Computed values

| compound | symmetry | system | functional | result |
|---|---|---|---|---|
| Sc₃TiP₂ | P6₃/mmc, hexagonal | at a pressure of 6 GPa | r²SCAN | density of states N(E) averaged over approximately E_F ± 0.4 eV 0.697 states/eV per atom |
| CaTa₂O₆ | P4/mmm, tetragonal | - | GGA-PBEsol | K_0 212 GPa |